According to HSE06@PBE, a sheet of GeSb2S4 (remark: doubtful) has an ionization potential of 6.34 eV.
According to GGA-PBEsol, an atomically thin sheet of MoSeTe (biaxially strained in plane by +2.4%) has an ionization potential of 5.18 eV.